* tetragonal VAu$_5$Ag$_2$ in I4/mmm, #139: PBEsol elastic constant C11 189.0 GPa, elastic constant C12 130.0 GPa, elastic constant C13 142.2 GPa, elastic constant C33 183.7 GPa, elastic constant C44 67.48 GPa, Poisson's ratio (Hill average) 0.382
* hexagonal GaNbCN in P$\bar{6}$m2, #187: PET-MAD-S 1.6 (machine-learned potential) elastic constant C11 302.5 GPa, elastic constant C12 345.9 GPa, elastic constant C13 100.2 GPa, elastic constant C33 511.2 GPa, elastic constant C44 24.33 GPa
* rhombohedral BaFeSb$_2$O$_6$ in R3, #146: MACE-MPA-0 (machine-learned potential) elastic constant C11 50.90 GPa, elastic constant C12 70.40 GPa, elastic constant C13 20.01 GPa, elastic constant C33 45.39 GPa, elastic constant C44 8.82 GPa
* tetragonal Co$_2$CuAl in P4/mmm, #123, same cell size and shape as Ru$_2$CuAl: r2SCAN (remark: doubtful) elastic constant C11 205.2 GPa, elastic constant C12 -7.44 GPa, elastic constant C13 74.16 GPa, elastic constant C33 99.43 GPa, elastic constant C44 91.98 GPa